First-principles data

a-InGaZnO4 at a low density of 5.24 g/cm³, In atom (bonded to 5 O; to 6 O without the defect; 2.05 Å from the defect) at an O vacancy (charge +2; the missing O was bonded to 2 In and 2 Zn; nearest metals In at 2.0 Å, Zn at 2.2 Å, Zn at 2.3 Å, Ga at 3.4 Å and Ga at 3.8 Å) by LAK on r²SCAN geometries (remark: such values missed their lab check, which had only other elements; a learned potential made the glass; includes a lasting rearrangement of the glass) => ¹¹⁵In NMR quadrupolar coupling parameter C_Q 307 MHz
amorphous indium gallium oxide with an atomic In:Ga ratio of 3:1, In atom (neighbours O at 2.05, 2.05, 2.08 and 2.08 Å; nearest metal In at 3.38 Å; 2.23 Å from the defect) at an O vacancy (charge +2; the missing O was bonded to 3 In and 1 Ga; nearest metals In at 2.2 Å, Ga at 2.3 Å, In at 2.3 Å, In at 2.8 Å and Ga at 3.1 Å) by DFT-r2SCAN (remark: such values missed their lab check, which had only other elements; a learned potential made the glass) => ¹¹⁵In NMR quadrupolar coupling parameter C_Q 400 MHz, electric field gradient asymmetry parameter 0.21